Relaxed structures from a DFT study of Hf on Si's site at the 90° Shockley partial in Si (Fd-3m)

They can include metastable forms and reference structures, such as a clean host or a free molecule. Learned potentials proposed many of the starting structures, and made any amorphous part.

The defect in the dipole's cell (HfSi575, charge +2), relaxed in r2SCAN:
576
Lattice="18.8433 -18.9121 -0.0004 21.0148 18.9121 -0.0003 0 0 15.3992" pbc="T T T"
Si 16.44 -12.998 0.038
Si 23.079 -12.994 0.046
Si 18.659 -12.211 0.035
Si 25.254 -12.16 0.039
Si 11.925 -9.856 0.026
Si 7.479 -6.656 0.048
Si 9.708 -5.789 0.044
Si 30.713 3.359 0.04
Si 30.709 5.782 0.034
Si 32.938 6.654 0.039
Si 26.257 9.063 0.001
Si 21.79 9.849 -0.002
Si 28.497 9.858 0.028
Si 15.173 12.16 0.034
Si 21.758 12.211 0.037
Si 17.344 13.004 0.035
Si 23.974 12.998 0.046
Si 21.002 -16.154 0.097
Si 16.533 -15.362 0.075
Si 9.699 -3.374 0.067
Si 31.771 -2.86 0.122
Si 5.071 -2.749 0.105
Si 37.887 -0.399 0.147
Si 35.329 2.741 0.077
Si 8.647 2.895 0.13
Si 4.34 3.564 0.1
Si 17.236 15.361 0.082
Si 23.871 15.358 0.088
Si 19.417 16.163 0.087
Si 2.477 0.401 0.185
Si 35.595 0.377 0.166
Si 4.736 -0.395 0.257
Si 31.288 -0.577 0.458
Si 9.091 0.618 0.531
Si 11.361 0.626 1.423
Si 29.052 -0.614 1.482
Si 15.744 -0.398 1.694
Si 26.427 -3.592 1.828
Si 13.15 -3.476 1.824
Si 19.897 -3.545 1.837
Si 28.636 -2.897 1.811
Si 15.45 -2.744 1.823
Si 22.13 -2.739 1.834
Si 22.372 -0.386 1.792
Si 18.007 0.389 1.762
Si 24.609 0.418 1.767
Si 18.288 2.739 1.818
Si 24.956 2.761 1.842
Si 11.776 2.908 1.784
Si 20.522 3.547 1.833
Si 13.99 3.596 1.803
Si 14.053 5.936 1.845
Si 15.289 -9.841 1.925
Si 21.942 -9.848 1.92
Si 28.521 -9.798 1.87
Si 17.52 -9.059 1.916
Si 24.139 -9.042 1.912
Si 30.739 -6.785 1.867
Si 17.556 -6.694 1.878
Si 24.161 -6.698 1.875
Si 13.085 -5.857 1.877
Si 19.788 -5.905 1.872
Si 26.366 -5.929 1.855
Si 27.25 3.516 1.861
Si 20.634 5.907 1.87
Si 27.329 5.886 1.897
Si 16.261 6.698 1.866
Si 22.866 6.7 1.881
Si 9.687 6.798 1.863
Si 16.285 9.043 1.907
Si 22.903 9.064 1.918
Si 11.905 9.811 1.869
Si 25.133 9.85 1.93
Si 18.481 9.852 1.915
Si 17.678 -16.147 2.006
Si 19.883 -15.356 2.01
Si 13.083 -13.02 1.968
Si 19.776 -12.997 1.966
Si 15.31 -12.213 1.958
Si 21.977 -12.204 1.963
Si 10.814 -9.027 1.952
Si 10.829 -6.622 1.957
Si 32.92 -5.979 1.957
Si 6.324 -5.887 1.977
Si 32.856 -3.645 2.022
Si 6.249 -3.515 2.015
Si 34.987 -2.756 2.02
Si 8.47 -2.65 2.026
Si 31.945 2.657 2.005
Si 5.438 2.767 2.035
Si 34.169 3.519 1.996
Si 7.569 3.66 2.041
Si 7.506 5.991 1.971
Si 29.594 6.628 1.951
Si 29.611 9.033 1.953
Si 18.443 12.21 1.954
Si 25.112 12.22 1.964
Si 20.643 13.003 1.965
Si 20.53 15.362 2.007
Si 22.732 16.152 2.017
Si 1.386 -0.402 2.091
Si 38.978 0.401 2.071
Si 34.597 -0.411 2.161
Si 5.81 0.42 2.201
Si 32.315 0.319 2.334
Si 8.088 -0.314 2.39
Si 12.373 -0.307 3.419
Si 28.045 0.32 3.471
Si 25.75 -0.393 3.627
Si 14.667 0.404 3.595
Si 25.423 -2.737 3.742
Si 12.026 -2.649 3.74
Si 19.072 -0.401 3.703
Si 21.319 0.41 3.722
Si 14.997 2.748 3.721
Si 17.221 3.53 3.745
Si 10.773 3.756 3.734
Si 18.635 -9.841 3.846
Si 25.225 -9.825 3.842
Si 20.851 -9.05 3.839
Si 14.167 -9.049 3.846
Si 27.423 -9.049 3.797
Si 14.197 -6.668 3.808
Si 20.884 -6.69 3.802
Si 27.427 -6.729 3.782
Si 29.646 -6.048 3.781
Si 16.451 -5.904 3.798
Si 23.099 -5.887 3.795
Si 29.652 -3.743 3.754
Si 16.552 -3.54 3.755
Si 23.203 -3.53 3.761
Si 18.813 -2.754 3.759
Si 28.394 2.666 3.756
Si 21.604 2.762 3.761
Si 23.863 3.556 3.771
Si 17.329 5.886 3.784
Si 23.97 5.918 3.807
Si 10.778 6.061 3.777
Si 12.998 6.74 3.775
Si 19.541 6.694 3.797
Si 26.22 6.692 3.823
Si 13.002 9.062 3.797
Si 19.577 9.055 3.833
Si 15.202 9.833 3.833
Si 21.791 9.848 3.845
Si 21.002 -16.152 3.941
Si 16.551 -15.35 3.926
Si 16.449 -12.988 3.889
Si 23.079 -12.993 3.894
Si 18.667 -12.204 3.885
Si 25.255 -12.159 3.888
Si 11.929 -9.848 3.876
Si 7.478 -6.653 3.897
Si 9.708 -5.788 3.894
Si 9.698 -3.373 3.916
Si 35.351 2.76 3.933
Si 30.725 3.387 3.898
Si 4.34 3.565 3.947
Si 30.716 5.801 3.888
Si 32.947 6.666 3.889
Si 26.256 9.068 3.855
Si 28.496 9.861 3.877
Si 15.171 12.17 3.876
Si 21.761 12.21 3.881
Si 17.347 13.001 3.885
Si 23.976 12.998 3.893
Si 17.242 15.356 3.934
Si 23.875 15.358 3.932
Si 19.422 16.162 3.94
Si 31.783 -2.884 3.964
Si 5.073 -2.749 3.951
Si 37.935 -0.394 4.018
Si 2.482 0.402 4.015
Si 8.646 2.895 3.98
Si 4.738 -0.395 4.095
Si 35.671 0.403 4.064
Si 31.338 -0.606 4.348
Si 9.088 0.618 4.382
Si 29.088 -0.61 5.31
Si 11.357 0.625 5.274
Si 15.739 -0.397 5.548
Si 22.426 -0.384 5.628
Si 18 0.392 5.619
Si 24.694 0.406 5.583
Si 11.775 2.907 5.634
Si 28.521 -9.796 5.719
Si 30.741 -6.78 5.717
Si 17.561 -6.689 5.728
Si 24.168 -6.691 5.724
Si 13.085 -5.854 5.727
Si 19.794 -5.9 5.722
Si 26.375 -5.92 5.703
Si 26.441 -3.582 5.671
Si 13.149 -3.474 5.675
Si 19.906 -3.54 5.688
Si 28.655 -2.889 5.657
Si 15.448 -2.743 5.673
Si 22.143 -2.734 5.684
Si 18.285 2.742 5.671
Si 24.977 2.755 5.685
Si 20.519 3.55 5.687
Si 27.275 3.493 5.688
Si 13.989 3.595 5.654
Si 14.052 5.936 5.696
Si 20.632 5.91 5.722
Si 27.339 5.873 5.737
Si 16.263 6.689 5.71
Si 22.863 6.703 5.734
Si 9.686 6.799 5.713
Si 16.291 9.031 5.743
Si 11.906 9.814 5.72
Si 13.09 -13.01 5.819
Si 19.785 -12.99 5.816
Si 15.318 -12.207 5.809
Si 21.984 -12.198 5.812
Si 15.294 -9.835 5.775
Si 21.947 -9.842 5.769
Si 17.526 -9.054 5.766
Si 10.816 -9.022 5.802
Si 24.145 -9.036 5.761
Si 10.829 -6.619 5.807
Si 32.925 -5.981 5.808
Si 6.322 -5.885 5.827
Si 34.185 3.529 5.849
Si 7.505 5.991 5.82
Si 29.596 6.641 5.799
Si 29.61 9.043 5.802
Si 22.901 9.067 5.769
Si 18.485 9.846 5.761
Si 25.131 9.853 5.783
Si 18.453 12.202 5.798
Si 25.11 12.223 5.816
Si 20.651 12.998 5.811
Si 17.696 -16.138 5.857
Si 19.896 -15.348 5.86
Si 32.864 -3.646 5.874
Si 6.247 -3.513 5.866
Si 34.997 -2.756 5.871
Si 8.468 -2.649 5.877
Si 1.429 -0.4 5.936
Si 39.048 0.416 5.914
Si 31.961 2.668 5.854
Si 5.435 2.767 5.884
Si 7.566 3.659 5.891
Si 20.546 15.356 5.85
Si 22.744 16.151 5.863
Si 34.626 -0.409 6.027
Si 5.799 0.419 6.05
Si 8.081 -0.314 6.239
Si 32.338 0.332 6.208
Si 12.37 -0.307 7.27
Si 28.092 0.347 7.308
Si 14.662 0.404 7.446
Si 19.09 -0.4 7.546
Si 25.789 -0.391 7.483
Si 27.428 -9.042 7.646
Si 27.435 -6.72 7.631
Si 29.655 -6.035 7.634
Si 16.453 -5.901 7.647
Si 23.106 -5.882 7.645
Si 29.672 -3.723 7.606
Si 16.554 -3.537 7.604
Si 23.218 -3.524 7.612
Si 18.816 -2.752 7.606
Si 25.446 -2.734 7.593
Si 12.024 -2.649 7.591
Si 21.349 0.407 7.557
Si 14.996 2.748 7.571
Si 28.417 2.688 7.608
Si 21.613 2.76 7.607
Si 17.218 3.535 7.597
Si 23.873 3.548 7.613
Si 10.771 3.756 7.583
Si 17.326 5.893 7.637
Si 10.777 6.061 7.626
Si 12.996 6.743 7.626
Si 19.539 6.697 7.649
Si 13.001 9.067 7.649
Si 16.459 -12.98 7.739
Si 23.081 -12.991 7.745
Si 18.675 -12.198 7.735
Si 25.257 -12.156 7.739
Si 11.932 -9.84 7.726
Si 18.64 -9.835 7.697
Si 25.229 -9.82 7.692
Si 14.171 -9.044 7.695
Si 20.857 -9.046 7.69
Si 7.477 -6.651 7.747
Si 14.2 -6.664 7.657
Si 20.89 -6.685 7.652
Si 9.707 -5.787 7.744
Si 30.743 3.413 7.739
Si 30.722 5.821 7.733
Si 23.973 5.913 7.653
Si 26.225 6.681 7.665
Si 32.955 6.675 7.74
Si 19.575 9.057 7.686
Si 26.257 9.062 7.702
Si 15.212 9.806 7.67
Si 21.79 9.85 7.698
Si 28.495 9.864 7.727
Si 15.194 12.132 7.701
Si 21.76 12.212 7.735
Si 17.36 12.989 7.727
Si 23.974 13 7.746
Si 21.004 -16.151 7.796
Si 16.566 -15.34 7.776
Si 9.696 -3.372 7.767
Si 31.808 -2.877 7.824
Si 5.072 -2.749 7.804
Si 38.002 -0.392 7.839
Si 35.37 2.768 7.782
Si 8.644 2.895 7.829
Si 4.342 3.567 7.8
Si 17.267 15.343 7.77
Si 23.873 15.36 7.787
Si 19.443 16.158 7.78
Si 2.48 0.403 7.881
Si 35.775 0.42 7.872
Si 4.737 -0.394 7.955
Si 9.085 0.618 8.231
Si 31.427 -0.589 8.258
Si 11.355 0.625 9.124
Si 29.084 -0.61 9.178
Si 15.743 -0.397 9.393
Si 24.71 0.404 9.435
Si 26.447 -3.58 9.532
Si 13.149 -3.474 9.524
Si 19.907 -3.538 9.534
Si 28.671 -2.895 9.525
Si 15.448 -2.743 9.522
Si 22.144 -2.733 9.53
Si 22.435 -0.385 9.476
Si 18.005 0.392 9.459
Si 18.287 2.742 9.518
Si 24.98 2.753 9.534
Si 11.774 2.908 9.483
Si 20.522 3.549 9.532
Si 27.276 3.491 9.538
Si 13.988 3.595 9.503
Si 14.053 5.935 9.545
Si 15.297 -9.829 9.625
Si 21.948 -9.841 9.62
Si 28.522 -9.795 9.569
Si 17.528 -9.051 9.616
Si 24.147 -9.034 9.612
Si 30.744 -6.768 9.572
Si 17.562 -6.687 9.577
Si 24.171 -6.688 9.575
Si 32.956 -6.047 9.629
Si 13.085 -5.855 9.578
Si 19.795 -5.899 9.571
Si 26.382 -5.919 9.555
Si 20.633 5.91 9.57
Si 27.34 5.873 9.587
Si 29.595 6.644 9.647
Si 16.261 6.698 9.566
Si 22.865 6.701 9.58
Si 9.687 6.8 9.562
Si 16.286 9.043 9.605
Si 22.902 9.065 9.618
Si 11.903 9.822 9.575
Si 18.483 9.849 9.615
Si 25.132 9.85 9.63
Si 17.689 -16.142 9.713
Si 19.892 -15.351 9.713
Si 13.101 -12.998 9.669
Si 19.782 -12.992 9.669
Si 15.325 -12.2 9.659
Si 21.984 -12.198 9.664
Si 10.815 -9.022 9.653
Si 10.828 -6.619 9.657
Si 6.322 -5.886 9.679
Si 32.917 -3.739 9.669
Si 6.247 -3.514 9.718
Si 35.023 -2.778 9.699
Si 8.468 -2.65 9.728
Si 31.986 2.69 9.674
Si 5.436 2.767 9.736
Si 34.203 3.546 9.698
Si 7.568 3.66 9.742
Si 7.506 5.992 9.671
Si 29.609 9.044 9.651
Si 18.448 12.205 9.655
Si 25.11 12.221 9.665
Si 20.647 13.001 9.665
Si 20.538 15.359 9.709
Si 22.738 16.153 9.72
Si 1.41 -0.399 9.803
Si 34.772 -0.416 9.802
Si 39.016 0.409 9.792
Si 5.803 0.42 9.905
Si 32.598 0.406 9.998
Si 8.083 -0.314 10.092
Si 12.372 -0.307 11.118
Si 28.057 0.335 11.247
Si 25.769 -0.418 11.35
Si 14.666 0.404 11.293
Si 12.025 -2.649 11.441
Si 19.083 -0.4 11.389
Si 21.337 0.408 11.395
Si 14.997 2.748 11.42
Si 17.22 3.534 11.445
Si 10.772 3.756 11.434
Si 18.635 -9.842 11.547
Si 25.232 -9.815 11.542
Si 20.851 -9.051 11.54
Si 14.168 -9.049 11.546
Si 27.434 -9.036 11.497
Si 14.198 -6.667 11.507
Si 20.885 -6.69 11.501
Si 27.441 -6.71 11.486
Si 29.659 -6.002 11.492
Si 16.452 -5.903 11.496
Si 23.101 -5.889 11.495
Si 29.719 -3.676 11.488
Si 16.553 -3.539 11.452
Si 23.203 -3.531 11.461
Si 18.814 -2.753 11.454
Si 25.432 -2.755 11.453
Hf 30.726 -0.681 11.472
Si 28.41 2.688 11.461
Si 21.61 2.761 11.454
Si 23.87 3.551 11.459
Si 17.327 5.892 11.487
Si 23.973 5.915 11.501
Si 10.778 6.062 11.476
Si 12.998 6.74 11.473
Si 19.541 6.696 11.498
Si 26.224 6.683 11.514
Si 13.003 9.062 11.495
Si 19.575 9.057 11.537
Si 15.206 9.827 11.538
Si 21.79 9.849 11.547
Si 21.004 -16.151 11.648
Si 16.549 -15.355 11.631
Si 16.448 -12.991 11.592
Si 23.082 -12.989 11.595
Si 18.666 -12.205 11.588
Si 25.259 -12.153 11.589
Si 11.93 -9.847 11.577
Si 7.478 -6.654 11.599
Si 9.707 -5.788 11.595
Si 9.697 -3.373 11.617
Si 31.944 -2.951 11.603
Si 35.348 2.746 11.639
Si 30.741 3.4 11.58
Si 30.715 5.811 11.575
Si 32.948 6.667 11.588
Si 26.257 9.063 11.551
Si 28.496 9.86 11.579
Si 15.178 12.161 11.585
Si 21.759 12.212 11.586
Si 17.353 12.997 11.586
Si 23.975 12.998 11.596
Si 17.244 15.35 11.637
Si 23.872 15.359 11.638
Si 19.426 16.16 11.642
Si 5.072 -2.749 11.655
Si 37.946 -0.395 11.729
Si 2.479 0.403 11.736
Si 8.646 2.895 11.68
Si 4.342 3.568 11.65
Si 4.736 -0.394 11.806
Si 35.682 0.387 11.785
Si 9.088 0.617 12.082
Si 11.358 0.625 12.974
Si 15.743 -0.397 13.242
Si 28.928 -0.513 13.331
Si 22.408 -0.387 13.316
Si 18.005 0.392 13.308
Si 24.667 0.409 13.279
Si 11.775 2.908 13.333
Si 28.521 -9.797 13.42
Si 30.74 -6.779 13.419
Si 17.554 -6.697 13.426
Si 24.163 -6.696 13.426
Si 13.085 -5.856 13.427
Si 19.788 -5.906 13.421
Si 26.37 -5.928 13.409
Si 26.445 -3.592 13.381
Si 13.15 -3.475 13.373
Si 19.899 -3.544 13.383
Si 28.647 -2.846 13.392
Si 15.449 -2.744 13.371
Si 22.134 -2.738 13.38
Si 18.287 2.742 13.368
Si 24.971 2.755 13.381
Si 20.522 3.548 13.381
Si 27.267 3.496 13.393
Si 13.99 3.594 13.352
Si 14.054 5.934 13.394
Si 20.634 5.909 13.42
Si 27.337 5.874 13.435
Si 16.262 6.696 13.416
Si 22.865 6.701 13.43
Si 9.686 6.799 13.412
Si 11.904 9.814 13.415
Si 13.066 -13.046 13.517
Si 19.779 -12.996 13.518
Si 15.297 -12.228 13.508
Si 21.98 -12.203 13.513
Si 15.283 -9.85 13.475
Si 21.944 -9.847 13.47
Si 17.516 -9.064 13.466
Si 10.814 -9.026 13.503
Si 24.141 -9.04 13.462
Si 10.828 -6.622 13.507
Si 32.924 -5.986 13.518
Si 6.322 -5.886 13.529
Si 31.901 2.593 13.528
Si 34.136 3.48 13.544
Si 7.506 5.991 13.52
Si 29.597 6.629 13.5
Si 16.287 9.041 13.458
Si 29.611 9.034 13.503
Si 22.902 9.066 13.468
Si 18.482 9.85 13.466
Si 25.132 9.85 13.48
Si 18.445 12.207 13.508
Si 25.11 12.221 13.515
Si 20.646 13 13.516
Si 17.685 -16.145 13.563
Si 19.888 -15.354 13.564
Si 32.869 -3.657 13.603
Si 6.247 -3.514 13.568
Si 34.99 -2.743 13.562
Si 8.469 -2.65 13.578
Si 39.011 0.407 13.648
Si 5.437 2.767 13.586
Si 7.568 3.66 13.591
Si 20.534 15.358 13.56
Si 22.735 16.151 13.569
Si 1.406 -0.402 13.654
Si 34.458 -0.423 13.655
Si 32.046 0.192 13.679
Si 5.803 0.419 13.755
Si 8.084 -0.314 13.942
Si 12.375 -0.308 14.968
Si 14.668 0.403 15.143
Si 19.08 -0.402 15.24
Si 25.637 -0.397 15.232
Si 27.859 0.382 15.175
Si 27.423 -9.05 15.347
Si 27.426 -6.731 15.336
Si 29.644 -6.049 15.332
Si 16.449 -5.906 15.346
Si 23.092 -5.894 15.346
Si 29.652 -3.743 15.315
Si 16.551 -3.541 15.302
Si 23.195 -3.537 15.311
Si 18.812 -2.755 15.304
Si 25.415 -2.751 15.297
Si 12.027 -2.649 15.29
Si 21.334 0.408 15.25
Si 14.998 2.748 15.27
Si 28.36 2.696 15.336
Si 21.609 2.76 15.304
Si 17.221 3.534 15.296
Si 23.867 3.551 15.311
Si 10.773 3.757 15.283
Si 17.327 5.891 15.337
Si 10.779 6.061 15.326
Si 12.998 6.741 15.322
Si 19.541 6.696 15.348
Si 13.001 9.063 15.344
Si 18.63 -9.847 15.396
Si 25.224 -9.826 15.392
Si 14.163 -9.054 15.395
Si 20.846 -9.056 15.389
Si 14.196 -6.671 15.356
Si 20.878 -6.695 15.351
Si 23.972 5.914 15.351
Si 26.224 6.684 15.365
Si 19.575 9.057 15.387
Si 15.203 9.827 15.385
